EAM (force field) predicts that PtAg3 (space group Pm-3m) (remark: without LO-TO splitting) has a top zone-centre optical mode of 193 cm^-1.